Computed values

When wz-AlN with a cation-site Nd concentration of 16.7% (stress-free, one quasi-random Al40Nd8N48 cell) is calculated with r2SCAN+rVV10 (remark: not checked against measurements), the cell parameter a is 3.237 Å and the c lattice parameter is 5.155 Å.

When wz-ZnO with a cation-site Mg concentration of 33.3% ((0001) film at +1% biaxial strain, one quasi-random Zn32Mg16O48 cell) is calculated with r2SCAN (remark: not checked against measurements), the cell parameter a is 3.279 Å and the c lattice parameter is 5.115 Å.

When rock-salt GaN co-doped with 16.7 at.% Mg and 8.33 at.% Nb (cation basis) (stress-free, one quasi-random Ga36Mg8Nb4N48 cell) is calculated with PBEsol (remark: not checked against measurements), the cell parameter a is 4.268 Å.

When (Y, Al) co-substituted perovskite CaTiO3 (6 Y on Ca sites and 6 Al on Ti sites per 8 formula units) (one quasi-random cell, stress-free, space group Pm, pseudocubic axes a ≤ b ≤ c) is calculated with r2SCAN+rVV10 (remark: not checked against measurements), the lattice parameter along the a axis is 3.712 Å, the lattice parameter b is 3.729 Å, the unit cell parameter c is 3.737 Å and the cell volume per formula unit is 51.71 Å^3.